First-principles data

When the nearest metal to an H on metal at an O vacancy holding one H (charge +1) in amorphous In-Zn oxide (In:Zn = 1:5) is calculated with HSE06 ΔSCF on r²SCAN geometries (remark: not checked against measurements; a learned potential made the glass; without the cell's charged background, about 0.2 eV higher per unit of positive charge; some sites include a lasting rearrangement of the glass), the core-level Zn 2p binding-energy shift (relative to its element's mean in the defect-free film, mean over 18 sites where that is Zn) is 0.31 eV, the core-level Zn 2p binding-energy shift (relative to its element's mean in the defect-free film, lowest of 18 sites where that is Zn) is -0.08 eV and the core-level Zn 2p binding-energy shift (relative to its element's mean in the defect-free film, highest of 18 sites where that is Zn) is 0.72 eV.
We ran HSE06 ΔSCF on r²SCAN geometries on a Zn atom (neighbours O at 1.94, 1.96 and 2.01 Å; H at 1.66 Å; nearest metal Zn at 2.58 Å; 1.66 Å from the defect) at interstitial H (charge -1; as H on metal; nearest metals Zn at 1.7 Å, Zn at 1.7 Å, Zn at 2.6 Å, Zn at 2.7 Å and Zn at 2.9 Å) in indium zinc oxide (amorphous, 1 In per 2 Zn) (remark: not checked against measurements; a learned potential made the glass; usually not the lowest form at this charge; includes a lasting rearrangement of the glass; without the cell's charged background, about 0.2 eV higher per unit of positive charge) and found that its core-level Zn 2p binding-energy shift (relative to its element's mean in the defect-free film) is 0.14 eV.
We ran LAK ΔSCF on r²SCAN geometries on a Zn atom (with a share of the trapped electrons; neighbours O at 2.00, 2.13 and 2.19 Å; nearest metal Ga at 2.70 Å; 1.56 Å from the defect) at an O vacancy (charge 0; the missing O was bonded to 1 Ga and 2 Zn; nearest metals Zn at 1.6 Å, Zn at 1.6 Å, Ga at 1.6 Å, Zn at 3.3 Å and Zn at 3.4 Å) in gallium zinc oxide (amorphous, 1 Ga per 2 Zn) (remark: not checked against measurements; a learned potential made the glass) and found that its core-level Zn 2p binding-energy shift (relative to its element's mean in the defect-free film) is 0.54 eV.
When a Zn atom (neighbours O at 1.96, 2.03, 2.05 and 2.25 Å; H at 1.77 Å; nearest metal In at 2.95 Å; 1.77 Å from the defect) at an O vacancy holding one H (charge -1; as H on metal; the missing O was bonded to 2 In, 1 Ga and 1 Zn; nearest metals In at 1.8 Å, Zn at 1.9 Å, Ga at 2.3 Å, In at 2.6 Å and Zn at 3.0 Å) in a-InGaZnO₄ is calculated with LAK ΔSCF on r²SCAN geometries (remark: not checked against measurements; a learned potential made the glass; it may ionize in a larger cell; metals trap two of the electrons, and in HSE06 such forms are almost never as stable as charge +1; without the cell's charged background, about 0.2 eV higher per unit of positive charge), the core-level Zn 2p binding-energy shift (relative to its element's mean in the defect-free film) is -0.56 eV.
When a Zn atom (neighbours O at 1.98, 2.01, 2.10 and 2.38 Å; H at 1.78 Å; nearest metal Ga at 3.11 Å; 1.78 Å from the defect) at an O vacancy with one H 2.3 Å away (charge -1; as H on metal; the missing O was bonded to 1 In, 2 Ga and 1 Zn; the metals nearest to the vacant site are Ga at 1.6 Å, In at 1.7 Å, Ga at 2.5 Å, Zn at 2.6 Å and In at 3.7 Å) in a-InGaZnO (In:Ga:Zn = 1:2:1) is calculated with LAK ΔSCF on r²SCAN geometries (remark: not checked against measurements; a learned potential made the glass; metals trap two of the electrons, and in HSE06 such forms are almost never as stable as charge +1; without the cell's charged background, about 0.2 eV higher per unit of positive charge), the core-level Zn 2p binding-energy shift (relative to its element's mean in the defect-free film) is 0.24 eV.
We ran LAK ΔSCF on r²SCAN geometries on a Zn atom (neighbours O at 1.95, 1.99, 2.03 and 2.05 Å; nearest metal Zn at 2.94 Å; 2.12 Å from the defect) at an O vacancy (charge +2; the missing O was bonded to 1 In and 4 Zn; nearest metals Zn at 2.0 Å, Zn at 2.1 Å, Zn at 2.3 Å, In at 2.4 Å and Zn at 3.0 Å) in indium zinc oxide (amorphous, 1 In per 3 Zn) (remark: not checked against measurements; a learned potential made the glass; includes a lasting rearrangement of the glass; without the cell's charged background, about 0.2 eV higher per unit of positive charge) and found that its core-level Zn 2p binding-energy shift (relative to its element's mean in the defect-free film) is 0.40 eV.
We ran r²SCAN ΔSCF on a Zn atom (neighbours O at 1.97, 2.00, 2.04, 2.11 and 2.13 Å; nearest metal In at 3.10 Å; 2.47 Å from the defect) at interstitial H (charge +1; as a hydroxyl; nearest metals Zn at 2.3 Å, Zn at 2.5 Å, Zn at 2.8 Å, Ga at 3.1 Å and Zn at 3.1 Å) in a-InGaZnO (In:Ga:Zn = 3:1:2) (remark: not checked against measurements; a learned potential made the glass; without the cell's charged background, about 0.2 eV higher per unit of positive charge) and found that its core-level Zn 2p binding-energy shift (relative to its element's mean in the defect-free film) is -0.22 eV.
We ran LAK ΔSCF on r²SCAN geometries on a Zn atom (with a share of the trapped electrons; neighbours O at 1.90 and 2.01 Å; nearest metal Zn at 2.38 Å; 1.88 Å from the defect) at an O vacancy (charge 0; the missing O was bonded to 4 Zn; nearest metals Zn at 1.8 Å, Zn at 1.8 Å, Zn at 1.9 Å, Zn at 3.0 Å and Ga at 3.3 Å) in amorphous Ga-Zn oxide (Ga:Zn = 1:1) (remark: not checked against measurements; a learned potential made the glass) and found that its core-level Zn 2p binding-energy shift (relative to its element's mean in the defect-free film) is 0.10 eV.
We ran r²SCAN ΔSCF on a Zn atom (neighbours O at 1.89, 1.90 and 1.91 Å; nearest metal Ga at 2.88 Å; 2.32 Å from the defect) at an O vacancy (charge +2; the missing O was bonded to 1 Ga and 3 Zn; nearest metals Zn at 2.3 Å, Zn at 2.4 Å, Zn at 2.5 Å, Ga at 3.1 Å and Zn at 3.4 Å) in gallium zinc oxide (amorphous, 1 Ga per 5 Zn) (remark: not checked against measurements; a learned potential made the glass; includes a lasting rearrangement of the glass; without the cell's charged background, about 0.2 eV higher per unit of positive charge) and found that its core-level Zn 2p binding-energy shift (relative to its element's mean in the defect-free film) is 1.01 eV.
We ran HSE06 ΔSCF on r²SCAN geometries on a Zn atom (neighbours O at 1.92, 1.93 and 2.04 Å; H at 1.69 Å; nearest metal In at 2.76 Å; 1.69 Å from the defect) at an O vacancy holding one H (charge +1; as H on metal; the missing O was bonded to 1 In, 1 Ga and 1 Zn; nearest metals Zn at 1.9 Å, In at 2.2 Å, In at 3.0 Å, Zn at 3.1 Å and Zn at 3.1 Å) in amorphous In-Ga-Zn oxide (In:Ga:Zn = 2:1:3) (remark: not checked against measurements; a learned potential made the glass; includes a lasting rearrangement of the glass; without the cell's charged background, about 0.2 eV higher per unit of positive charge) and found that its core-level Zn 2p binding-energy shift (relative to its element's mean in the defect-free film) is 0.09 eV.